Simulation summary

When TaW3 (Immm) is calculated with HSE06 hybrid DFT, the computed E<sub>g</sub> is 0.0 eV. When neutral V<sub>Ta</sub> in TaCu<sub>3</sub>Zn<sub>2</sub> (P4/mmm, tetragonal) (24-site supercell) is calculated with r2SCAN meta-GGA, the average outward movement of the atoms coordinating the defect site is -0.073 angstrom and the greatest distance moved by any host atom is 0.110 angstrom. We ran AM05 on Zr<sub>5</sub>Se<sub>2</sub>S<sub>2</sub> (C2/m, monoclinic) and found that its density of states N(E) averaged over approximately E<sub>F</sub> ± 0.4 eV is 0.629 states/eV per atom. We ran mBEEF on Au<sub>Sn</sub> in 4H-SnS<sub>2</sub> (P6<sub>3</sub>mc, hexagonal) (1/18 substitution) and found that its M<sub>tot</sub> per cell is 1 μB and its largest local spin magnetic moment μ<sub>spin</sub> is 0.210 μB. We ran r²SCAN+SOC on ScAu2Zn2Ga (P-3m1) (remark: doubtful: it includes the strain energy of another functional's geometry) and found that its formation enthalpy is -0.5 eV atom⁻¹. We ran HSE06 hybrid DFT on neutral In<sub>i</sub> in In<sub>2</sub>Al<sub>4</sub>P<sub>5</sub>Sb (P3m1, trigonal) (36-atom supercell, referenced to the pure elements) (remark: doubtful: it includes the strain energy of another functional's geometry) and found that its energy of formation is 3.9 eV. When the (10-11) surface plane of Pt<sub>2</sub>B (P6<sub>3</sub>/mmc, hexagonal) (4.9 Å slab) is calculated with DFT (PBEsol), the E<sub>vac</sub> − E<sub>F</sub> is 5.6 eV. When the (100) surface plane of Ni<sub>3</sub>Cu (Imm2, orthorhombic) (4.9 Å slab) is calculated with HSE06 hybrid DFT (remark: doubtful), the E<sub>vac</sub> − E<sub>F</sub> is 4.1 eV. We ran optB88-vdW on Si substituting for In in rock-salt InP (Fm-3m) (1 in 16) (remark: doubtful: it includes the strain energy of another functional's geometry) and found that its ΔE<sub>sub</sub> is 0.2 eV. We ran HSE06 hybrid DFT on a sheet of Mg2SeI2 and found that its valence band maximum below the vacuum level is 6.8 eV. We ran r²SCAN+D3(BJ) on a nanosheet of Bi<sub>5</sub>SbS<sub>3</sub>Te<sub>6</sub> (Cm, monoclinic) (layer number N = 1) and found that its computed minimum vertical band gap is 1.249 eV. When the (101) surface plane of ordered CoGa<sub>0.8</sub>Al<sub>0.2</sub> (P4/mmm, tetragonal) (8.3 Å slab) is calculated with DFT (PBEsol), the density of states N(E) averaged over approximately E<sub>F</sub> ± 0.2 eV is 0.724 states/eV per atom, the spin polarization near E<sub>F</sub> is -21.40 % and the largest local spin magnetic moment μ<sub>spin</sub> is 1.327 μB. We ran DFT (PBEsol) on a neutral Pt-on-Ru antisite (next to 3 Rh and 9 Ru) in Ru3RhPt2 (P3m1) (54-atom cell) and found that its density of states N(E) averaged over approximately E<sub>F</sub> ± 0.4 eV is 1.081 states/eV per atom. When As<sub>Nb</sub> in cubic BaNbO<sub>3</sub> (1/7 substitution) is calculated with r²SCAN+D3(BJ)-ATM+SOC, the density of states N(E) averaged over approximately E<sub>F</sub> ± 0.4 eV is 0.208 states/eV per atom. When the (101) surface plane of VPt<sub>3</sub>Zn<sub>2</sub> (P4/mmm, tetragonal) (10.7 Å slab) is calculated with DFT-LDA, the E<sub>vac</sub> − E<sub>F</sub> is 4.7 eV. When a neutral Cu-on-S antisite in a sheet of Cu2CrS4 (28-atom cell) is calculated with N12-SX (remark: doubtful), the valence band maximum below the vacuum level is 5.7 eV.